Computed values

Task: estimate the HISS result for N substituting for O (next to 1 Pt and 2 Sn) in SnPtO4 (I41md) (1 in 16).
Answer: calculated widest band gap in the vicinity of the Fermi level 3.668 eV, calculated energy gap between occupied and unoccupied states 3.668 eV, total spin moment per cell 1 μ_B and maximum spin magnetic moment on a single atom 0.733 μ_B

Task: estimate the M05-2X result for Cs3 F6 Rh1 (R3̄).
Answer: calculated widest band gap in the vicinity of the Fermi level 9.063 eV and calculated energy gap between occupied and unoccupied states 9.063 eV

Task: estimate the HSE06 result for Br-site Se (site 1 of 3) in Br4 Mo1 (C2/m) (site fraction 1/24).
Answer: calculated widest band gap in the vicinity of the Fermi level 0.605 eV, calculated energy gap between occupied and unoccupied states 0.605 eV, total spin moment per cell 5 μ_B and maximum spin magnetic moment on a single atom 1.102 μ_B

Q: What does PBE0+SOC give for S substituting for O (site 2 of 6) in Ca4LaB3O10 (Cm) (3.33% S)?
A: The calculated widest band gap in the vicinity of the Fermi level is 6.484 eV and the calculated energy gap between occupied and unoccupied states is 6.484 eV.